DFT results

At the rVV10 level, monoclinic In₂BiSbS₂ (Cm) (-2% uniaxial strain parallel to [010]) (remark: without LO-TO splitting) shows an ω_max(Γ) of 251 cm⁻¹. At the GGA-PBEsol level, orthorhombic NbRuRhCu (Pmmm) shows a calculated band gap E_g of 0.0 eV.